Simulation summary

Sc2NbZn (P4/mmm), (110) surface, 4.3 Å film by BLYP → density of states within about 0.2 eV of the Fermi energy 1.047 states/eV per atom
PtFr2H2 (I4/mmm, No. 139), point defect Rh_Pt, 1-in-5 replacement by HISS (remark: doubtful) → computed largest E_g near the Fermi energy 1.370 eV
ordered Pd3Al0.5In0.5 (Fm-3m, No. 225) by PBEsol+DMFT → max. long-lived d moment (PM state) 0.034 μ_B, largest instantaneous d-shell magnetic moment 0.681 μ_B, quasiparticle mass renormalization 1.059
AgIrRu6 (P4/mmm, No. 123), point defect O_i[0], 32-atom supercell by vdW-DF-cx → density of states within about 0.4 eV of the Fermi energy 1.108 states/eV per atom
C2N2H5Cl (Cmc2_1, No. 36), isolated sheet, 1 layer thick by rVV10 (remark: doubtful) → ionization potential (IP) 7.32 eV
ordered Cs1.5K0.5AgSb (Pm, No. 6), point defect Au_Ag, 1-in-8 replacement by HSE06 → computed largest E_g near the Fermi energy 1.612 eV, computed ε(lowest unoccupied) − ε(highest occupied) 1.612 eV
Bi3Ba5O (Fmmm, No. 69), point defect V_Bi[0] (site 2 of 3), 36-atom supercell by r2SCAN → average displacement of first-nearest-neighbor atoms away from the defect site 0.126 Å, largest displacement of a host atom 0.501 Å
CSi2Ge (Pmn2_1, No. 31) by GFN1-xTB (tight binding) → cell volume per atom 16.6 Å^3/atom